Simulation summary

1. Y8RhCu2 intermetallic (C2/m): DFT-r2SCAN electrons per atom (filled shells, Y 4d) 2.1, band centre from the Fermi level (filled shells, Y 4d) -1.39 eV, electrons per atom (filled shells, Rh 4d) 8.4, band centre from the Fermi level (filled shells, Rh 4d) -2.62 eV, electrons per atom (filled shells, Cu 3d) 9.6, band centre from the Fermi level (filled shells, Cu 3d) -3.23 eV
2. C16H32CuN14O6 (P-1): r2SCAN+rVV10 electrons per atom (filled shells, Cu 3d) 9.3, band centre from the valence band top (filled shells, Cu 3d) -2.23 eV, electrons per atom (filled shells, C 2p) 2.5, band centre from the valence band top (filled shells, C 2p) -6.52 eV, electrons per atom (filled shells, O 2p) 4.8, band centre from the valence band top (filled shells, O 2p) -4.51 eV
3. lanthanum magnesium titanium oxide (La10MgTi7O30) (P3): DFT-r2SCAN electrons per atom (filled shells, La 5d) 1.1, band centre from the valence band top (filled shells, La 5d) -2.70 eV, electrons per atom (filled shells, La 4f) 0.2, band centre from the valence band top (filled shells, La 4f) -1.76 eV, electrons per atom (filled shells, Ti 3d) 1.9, band centre from the valence band top (filled shells, Ti 3d) -3.16 eV
4. barium gallium tin oxide (Ba3Ga2SnO8) (P-3m1): DFT-r2SCAN electrons per atom (filled shells, Sn 5s) 0.6, band centre from the valence band top (filled shells, Sn 5s) -7.09 eV, electrons per atom (filled shells, Sn 5p) 0.9, band centre from the valence band top (filled shells, Sn 5p) -4.38 eV, electrons per atom (filled shells, O 2p) 5.2, band centre from the valence band top (filled shells, O 2p) -1.86 eV
5. Sr3Rh4Bi4 intermetallic (I-43m): r2SCAN+rVV10 electrons per atom (filled shells, Rh 4d) 8.5, band centre from the Fermi level (filled shells, Rh 4d) -2.49 eV, electrons per atom (filled shells, Bi 6s) 1.7, band centre from the Fermi level (filled shells, Bi 6s) -11.63 eV, electrons per atom (filled shells, Bi 6p) 3.8, band centre from the Fermi level (filled shells, Bi 6p) -3.36 eV
6. Cu2Ag2AuZn2 (C2/m): DFT-r2SCAN electrons per atom (filled shells, Cu 3d) 9.8, band centre from the Fermi level (filled shells, Cu 3d) -2.82 eV, electrons per atom (filled shells, Ag 4d) 9.9, band centre from the Fermi level (filled shells, Ag 4d) -5.33 eV, electrons per atom (filled shells, Au 5d) 9.8, band centre from the Fermi level (filled shells, Au 5d) -5.08 eV
7. rubidium copper mercury fluoride (Rb3Cu2HgF9) (C2): r2SCAN+U electrons per atom (filled shells, F 2p) 5.8, band centre from the valence band top (filled shells, F 2p) -2.77 eV
8. Rb3LaAc2Te6 (C2/m): r2SCAN+rVV10 electrons per atom (filled shells, Rb 4p) 6.0, band centre from the valence band top (filled shells, Rb 4p) -10.60 eV, electrons per atom (filled shells, La 5d) 1.7, electrons per atom (filled shells, La 4f) 0.2, band centre from the valence band top (filled shells, La 4f) -0.58 eV, electrons per atom (filled shells, Ac 6d) 1.8